First-principles data

Compound  Space group  Functional  Relative energy E_rel (reference: P2/c structure) [meV per atom]
YTaO4  P21  SevenNet-l3i5 (machine-learned potential)  88.98